{"compound": "Lu2AgHg", "space_group": "Fm-3m", "system": "gap: HSE06, wavelength: 365, period: 100, width: 30, height: 150", "method": "PBEsol, with independent particles", "real part of the film's complex refractive index at 365 nm": 2.23, "k_film(365 nm)": 2.12}
{"compound": "HfTiSb", "space_group": "I4/mmm", "system": "(001) surface", "method": "r²SCAN", "E_vac − EF [eV]": 3.2}
{"compound": "Ir3Au", "space_group": "R-3m", "method": "r²SCAN", "atomic volume [Å3/atom]": 15}
{"compound": "Pt2Si3", "space_group": "P63/mmc", "system": "(0001) surface", "method": "r²SCAN", "E_vac − EF [eV]": 4.3}